First-principles data

formula & system & functional & remark & result \\
\hline
acetic acid adsorbed on fluorinated rutile SnO2(110), with 4.7 terminal F and 4.7 bridging F per nm² & coverage 0.78 per nm², intact & ωB97M-V//r²SCAN+rVV10 & not checked against measurements; depends on the slab's thickness & Ead (negative values indicate attraction to the surface) -0.95 eV \\
AlF on the γ-TiAl(110) surface terminated by Al & - & r²SCAN+rVV10//rev-vdW-DF2 & the same calculation in rev-vdW-DF2 missed its lab check; the slab's lower magnetic state isn't used & adsorption energy, with more negative values meaning stronger binding -2.62 eV; formation energy E_f with respect to solid aluminum and gaseous HF and H₂ -2.17 eV \\